Sr2PtZn3Al4 (P-4m2) by DFT (r2SCAN) → number of electrons in occupied 5d states per Pt atom 9.2, platinum 5d band centre (filled states only, Fermi level at zero) -3.59 eV, number of electrons in occupied 3d states per Zn atom 9.9, zinc 3d band centre (filled states only, Fermi level at zero) -7.56 eV, number of electrons in occupied 3p states per Al atom 2.8, aluminum 3p band centre (filled states only, Fermi level at zero) -2.62 eV
K₂NpW₃O₁₂ (R3̄m) by r2SCAN+U → number of electrons in occupied 3p states per K atom 6.0, mean energy of the filled potassium 3p states measured from the valence band edge -13.24 eV, number of electrons in occupied 6d states per Np atom 1.4, mean energy of the filled neptunium 6d states measured from the valence band edge -3.89 eV, number of electrons in occupied 5f states per Np atom 3.7, mean energy of the filled neptunium 5f states measured from the valence band edge -0.71 eV